compound, system, theory, remark, result
clean TiN(100), "reaction [C11H19O2]* + Mo(CO)6 → [C11H19O2]Mo(CO)5* + CO at a full inhibitor layer of 2,2,6,6-tetramethyl-3,5-heptanedione (enol) (bound by Hthd → C11H19O2* + ½ H2; 1.7 per nm²), less one molecule per cell,, 1.78 nm² cell, gas at 10 Pa", transition-state theory on optB88-vdW//r2SCAN+rVV10, "not checked against measurements; a lower path may exist; from a constrained structure, not a true saddle; its electronic state is in doubt; with estimated vibrations", Arrhenius activation energy of the reaction from the adsorbed state (250 °C) 3.93 eV; log10 of the rate constant of the reaction from the adsorbed state in s⁻¹ (250 °C) -24.8; log10 of the reaction probability per collision (250 °C) -29.7
amorphous HfO2 with 6.7 OH per nm², "trichloro(cyclopentadienyl)hafnium adsorbed on a full inhibitor layer of butanethiol (bound by BuSH + OH* → C4H9S* + H2O; 3.3 per nm²), 1.19 nm² cell", transition-state theory on rev-vdW-DF2//r2SCAN+rVV10, not checked against measurements; one patch of a glass that a learned potential made; with estimated vibrations, Arrhenius activation energy of molecular desorption (250 °C) 1.16 eV; log10 of the rate constant of molecular desorption in s⁻¹ (150 °C) 5.1; log10 of the rate constant of molecular desorption in s⁻¹ (250 °C) 7.7; log10 of the rate constant of molecular desorption in s⁻¹ (350 °C) 9.5
clean (0001) surface of ruthenium, "reaction [C2H5S]* + Ru(tmm)(CO)3 → [C2H5S]Ru(tmm)(CO)2* + CO (Ru(tmm)(CO)3 = tricarbonyl(trimethylenemethane)ruthenium) at a full inhibitor layer of diethyl disulfide (bound by Et2S2 → 2 C2H5S*; 2.5 per nm²), 1.57 nm² cell, gas at 10 Pa", transition-state theory on rev-vdW-DF2//r2SCAN+rVV10, "not checked against measurements; from a constrained structure, not a true saddle; with estimated vibrations", log10 of the rate constant of the reaction from the adsorbed state in s⁻¹ (250 °C) -19.2
bare W(110), "bis(acetylacetonato)dioxomolybdenum adsorbed on a full inhibitor layer of aniline (bound by aniline → C6H6N* + ½ H2; 2.7 per nm²), less one molecule per cell,, 1.48 nm² cell", transition-state theory on r2SCAN+rVV10, not checked against measurements; with estimated vibrations, Arrhenius activation energy of molecular desorption (250 °C) 5.08 eV; log10 of the prefactor of molecular desorption in s⁻¹ (250 °C) 22.9; log10 of the rate constant of molecular desorption in s⁻¹ (150 °C) -37.6; log10 of the rate constant of molecular desorption in s⁻¹ (250 °C) -26.0; log10 of the rate constant of molecular desorption in s⁻¹ (350 °C) -18.2
a-SiO₂ slab with 4.1 surface OH per nm², "reaction O-H* + Ru(tmm)(CO)3 → O-Ru(CO)3(tmm·H)* (Ru(tmm)(CO)3 = tricarbonyl(trimethylenemethane)ruthenium) at a full inhibitor layer of (dimethylamino)dimethyl(3,3,3-trifluoropropyl)silane (bound by SiMe2(C2H4CF3)(NMe2) + H* → SiC5H10F3* + C2H7N; 2.1 per nm²), less one molecule per cell,, 1.45 nm² cell, gas at 10 Pa", transition-state theory on optB88-vdW//r2SCAN+rVV10, not checked against measurements; one patch of a glass that a learned potential made; the slab has a lower form; with estimated vibrations, "Arrhenius activation energy of the reaction from the adsorbed state (250 °C) 1.21 eV; log10 of the rate constant of the reaction from the adsorbed state in s⁻¹ (250 °C) 0.5; log10 of the reverse rate constant in s⁻¹ (250 °C) 1.7; log10 of the forward rate per site in s⁻¹, ignoring the reverse reaction (250 °C) -5.0"
clean (111) surface of copper, "reaction [C2H2N3]* + Ru(tmm)(CO)3 → [C2H2N3]Ru(tmm)(CO)2* + CO (Ru(tmm)(CO)3 = tricarbonyl(trimethylenemethane)ruthenium) at a full inhibitor layer of 1,2,4-triazole (bound by triazole → C2H2N3* + ½ H2; 5.4 per nm²), less one molecule per cell,, 1.48 nm² cell, gas at 10 Pa", transition-state theory on optB88-vdW//r2SCAN+rVV10, not checked against measurements; with estimated vibrations, Arrhenius activation energy of desorption of the gaseous product (250 °C) 0.32 eV; log10 of the rate constant of desorption of the gaseous product in s⁻¹ (250 °C) 11.4